Within hybrid DFT (HSE06), Cs2SbCl6 [I41/amd] is found to have a ΔH$_{f}$ of -1.47 eV/atom.
Within r2SCAN+rVV10, Cd3W4Se8Br6 [P312] is found to have a ΔH$_{f}$ of -0.78 eV/atom.
SmCN2 [R-3m] was studied in DFT (r2SCAN), where its ΔH$_{f}$ equals -0.75 eV/atom.
Pd2PtH2 [I-4m2] was studied in DFT (PBEsol), where its ΔH$_{f}$ equals -0.06 eV/atom.